Calculated properties

Formula & Case & Theory & Remark & Result \\
\hline
amorphous In-Zn oxide (In:Zn = 5:1) & O atom (bonded to 3 In; 2.79 Å from the defect) at an O vacancy holding two H (charge +2; as one H on metal and a hydroxyl; the missing O was bonded to 3 In; nearest metals In at 2.1 Å, In at 2.1 Å, In at 2.3 Å, In at 3.4 Å and In at 3.6 Å) & HSE06 on r2SCAN geometries & such values missed their lab check; a learned potential made the glass; includes a lasting rearrangement of the glass & C_Q (e²qQ/h) of ¹⁷O 5.83 MHz \\
CH3N(CH2)CH2CHN(CH2)CH3* dissociation into CH3NCH2CHN(CH2)CH3* and CH2* on the Co/Si-terminated CoSi(100) surface & - & optB88-vdW//rev-vdW-DF2 & the same calculation in rev-vdW-DF2 missed its lab check & activation energy from the adsorbed reactant 1.07 eV \\